Computed values

* acetylacetone (enol) adsorbed on chlorinated rutile TiO2(110), with 2.6 terminal Cl and 2.6 bridging Cl per nm², coverage 0.87 per nm², intact: r2SCAN+rVV10 (remark: not checked against measurements; depends on the slab's thickness) adsorption energy (negative if bound) -1.60 eV
* gas-phase reaction Y(dmap)3 + H2O → Y(OH)(dmap)2 + Hdmap, dmap: 1-dimethylamino-2-propoxo: transition-state theory on ωB97M-V//PBE0-D3(BJ) (remark: not checked against measurements; the saddle lies below the separated products; the reactants first form a complex; the barrier from the reactants' complex may be much higher) log10 of the rate per molecule in s⁻¹ under 100 Pa of the co-reactant (200 °C) 5.0, log10 of the rate per molecule in s⁻¹ under 100 Pa of the co-reactant (300 °C) 5.9, log10 of the rate per molecule in s⁻¹ under 100 Pa of the co-reactant (400 °C) 6.0
* isolated system of one neutral lithium atom and one neutral yttrium atom, lowest electronic state obtained, classical binary collision, repulsive part of the potential only, energy in the centre-of-mass frame: scalar-relativistic LDA (remark: not checked against measurements) momentum-transfer cross section (at 100 eV) 2.07 Å², momentum-transfer cross section (at 300 eV) 1.03 Å², momentum-transfer cross section (at 1000 eV) 0.427 Å², momentum-transfer cross section (at 3000 eV) 0.156 Å²
* C5F10O(g) dissociating to CF3CFC(O)CF3(g) and CF3(g), parent molecule: perfluoro(3-methyl-2-butanone): B2GP-PLYP-D3(BJ)//ωB97X-D3(BJ) (remark: not checked against measurements) bond dissociation energy at 0 K 3.32 eV
* (10-14) MgCl2 surface, reaction Mg* + 2 Cl* + 2 H2(g) → Mg vacancy + MgH2(g) + 2 HCl(g) at a top Mg atom (originally bonded to 5 Cl), surface area of 1.56 nm² per cell: r2SCAN+rVV10 (remark: this method missed its lab check on which materials etch) overall reaction energy per atom removed 7.29 eV
* indium arsenide (InAs), F at an interstitial site: hybrid DFT (HSE06) (remark: a lower state may be missing; a charge may not be stable; a further charge may be stable; this method missed its lab check) highest stable charge 1 e, lowest stable charge -1 e
* H2O(ads) → OH(ads) + H(ads) on CoSi(100) with mixed Co/Si termination: rev-vdW-DF2 (remark: this method missed its lab check) activation barrier from the adsorbed reactant 0.86 eV, energy of the transition state relative to the gas-phase reactant 0.18 eV
* α-cristobalite SiO2(101) surface with 4.9 single silanols/nm², etch step (*O)3Sn(OH) + HF(g) → (*O)3SnF + H2O(g) (HF replacing OH; Sn in place of the reacting Si atom), simulation cell of 1.63 nm²: HSE06-D3(BJ)//r2SCAN+rVV10 with a CCSD(T) cluster correction (remark: r2SCAN+rVV10 missed its lab check on barriers; a higher saddle may lie on the way; the saddle covers only a later part of the step; the saddle covers only part of the step) reverse barrier (from the adsorbed products) 0.13 eV
* a free-standing (110) film of 6 cation layers cut from tetragonal (P42/nmc) HfO2, indexed on a 3.6 × 3.6 × 5.2 Å cell, with 2 HF taken up on each face per 26 Å² cell: r2SCAN+rVV10 (remark: not checked against measurements; it may have no barrier to the lower form; only metastable) surface energy (mean of both faces, relative to the crystal and free HF at 0 K) -1.04 J/m2, energy relative to the bulk monoclinic (P21/c) phase and free HF at 0 K -154.1 meV per cation, energy above the lowest structure found for this film 52 meV per cation
* oxidation of the Si-Si linkage in SiH2(OH)-SiH2F (a molecular model of silicon) in aqueous media with H2O2 as the oxidant, with 3 extra water molecules treated explicitly, 1 mol L⁻¹ etchant, oxidation via a multistep mechanism: ωB97M-V/SMD//B3LYP-D4 (remark: this method missed its lab check) gas-phase electronic part of the Gibbs energy barrier at 25 °C -16.5 kJ/mol, continuum solvation part of the Gibbs energy barrier at 25 °C 28.5 kJ/mol, zero-point part of the Gibbs energy barrier at 25 °C 1.5 kJ/mol, thermal enthalpy part of the Gibbs energy barrier at 25 °C -3.2 kJ/mol, entropic (-TΔS) part of the Gibbs energy barrier at 25 °C 57.7 kJ/mol
* amorphous Ga2O3 (a-Ga2O3), nearest metal to an H on metal at an O vacancy holding one H (charge +1): HSE06 ΔSCF on r2SCAN geometries (remark: not checked against measurements; a learned potential made the glass; without the cell's charged background, about 0.2 eV higher per unit of positive charge; some sites include a lasting rearrangement of the glass) core-level Ga 2p binding-energy shift (relative to its element's mean in the defect-free film, mean over 12 sites where that is Ga) 0.17 eV, core-level Ga 2p binding-energy shift (relative to its element's mean in the defect-free film, lowest of 12 sites where that is Ga) -0.38 eV, core-level Ga 2p binding-energy shift (relative to its element's mean in the defect-free film, highest of 12 sites where that is Ga) 0.63 eV, core-level Ga 2p binding-energy shift (relative to its element's mean in the defect-free film, mean over the 5 sites where it's bonded to 3 O and 1 H) 0.09 eV, core-level Ga 2p binding-energy shift (relative to its element's mean in the defect-free film, mean over the 7 sites where it's bonded to 4 O and 1 H) 0.23 eV
* 4H-SiC:Sb (P63mc, 1.56% of C sites, [Sb] = 7.6×10²⁰ cm⁻³), r2SCAN cell dimensions of the dopant-free crystal, periodic neutral dopants, h site 4-fold coordinated by Si, local point group 3m, spin-orbit effects excluded: TASK on r2SCAN geometries (remark: not checked against measurements; another form is close in energy, and other methods may prefer it; the valence band edge is ill-defined) computed mean energy of the impurity band in the gap (above the valence band edge) 0.24 eV, computed bottom of the impurity band in the gap (above the valence band edge) 0.13 eV, computed top of the impurity band in the gap (above the valence band edge) 0.37 eV, filling of the impurity band in the gap 100 %, share on Sb of the impurity band in the gap 27 %, share on Sb's neighbors of the impurity band in the gap 10 %